{"compound": "SiO2(101) (α-cristobalite, 4.9 single silanols/nm²)", "system": "band of the bend of OH bonded to Si (the 2nd highest in wavenumber of 3 such; one mode per cell) at the reacting site after the step O-SiH2I* + H2O → O-SiH2(OH)* + HI (earlier: SiH2I2 binds at O-H and loses I as HI), 1.6 nm² cell", "method": "r²SCAN+rVV10", "remark": "such values missed their lab check in r2SCAN+rVV10; the product may have lower forms", "harmonic frequency [1/cm]": 1034, "harmonic vibrational frequency upon H-to-D isotopic substitution [1/cm]": 782}
{"compound": "p(2×2) buckled-dimer reconstruction of clean Si(100)", "system": "band of the antisymmetric deformation of CH3 bonded to N (mixed with the antisymmetric deformation of CH3 bonded to C; scissor of CH2 bonded to C and N; 10 modes per cell) at the reacting site after the step Hf(NEtMe)4 → Hf(NEtMe)3* + NEtMe*, 1.2 nm² cell", "method": "rev-vdW-DF2", "remark": "the product may have lower forms", "intensity-weighted mean harmonic frequency [1/cm]": 1417}